Simulation summary

* Ba$_2$GdO$_4$ in I4/mmm: r2SCAN C$_{abs}$/V of a small sphere in water (400–700 nm) 10 μm²/μm³, C$_{abs}$/V of a small sphere in water (700–1350 nm) 20 μm²/μm³
* La$_8$Ir$_3$PtAu$_4$ in R$\bar{3}$m: r2SCAN lanthanum 5d density of states at the Fermi energy per eV per lanthanum atom 0.58, lanthanum 4f density of states at the Fermi energy per eV per lanthanum atom 0.072, iridium 5d density of states at the Fermi energy per eV per iridium atom 0.088, platinum 5d density of states at the Fermi energy per eV per platinum atom 0.054, gold 5d density of states at the Fermi energy per eV per gold atom 0.029
* KYMgBr$_6$ in P$\bar{3}$1c: r2SCAN+rVV10 shifted to the HSE06 gap refractive index in the long-wavelength limit 1.76, clamped-ion dielectric permittivity ε(∞) 3.09, index of refraction n for 589 nm light 1.79, long-wavelength Δn 0.019, birefringence at 589 nm 0.022, Abbe number 32
* LaYAg$_3$ in Cmcm: r2SCAN resistivity–mean free path product along the worst axis 21.2 ×10⁻¹⁶ Ω m²
* HfZr$_2$Rh$_5$ in Pbam: r2SCAN Fermi-level density of states g(E$_F$) in the presence of SOC 0.39 per eV per atom, E$_{coh}$ with spin-orbit coupling 6.34 eV atom⁻¹
* BaIrGa$_4$ in Pmma, 193Ir nuclear gamma resonance (NGR) spectrum: r2SCAN Ir IS vs. Ir metal 0.20 mm/s
* ScCuZn$_3$ in P2$_1$/m: r2SCAN average volume per atom 15.4 A^3/atom
* CaPd$_4$InSn$_2$ in R$\bar{3}$m: r2SCAN C$_{abs}$/V of a small sphere in water (400–700 nm) 23 μm²/μm³, C$_{abs}$/V of a small sphere in water (700–1350 nm) 7.0 μm²/μm³
* RbLi2P in Pmmn, no. 59: r2SCAN shifted to the HSE06 gap refractive index in the long-wavelength limit 2.29, clamped-ion dielectric permittivity ε(∞) 5.26, index of refraction n for 589 nm light 2.63, long-wavelength Δn 0.109, birefringence at 589 nm 0.285, direct absorption onset at α = 1 μm⁻¹ 2.02 eV
* La$_2$CdIrO$_6$ in P2$_1$/c: r2SCAN mean Bader basin volume V$_{Bader}$ of La 17.9 Å3, mean Bader basin volume V$_{Bader}$ of Cd 13.4 Å3, mean Bader basin volume V$_{Bader}$ of Ir 12.2 Å3, mean Bader basin volume V$_{Bader}$ of O 12.5 Å3
* Ru6AlSi5 in Immm: r2SCAN average net Bader charge per Ru atom -1.00 e, average net Bader charge per Al atom 2.20 e, average net Bader charge per Si atom 0.77 e
* FeSnF$_4$ in P$\bar{1}$: r2SCAN+U compression modulus 40 GPa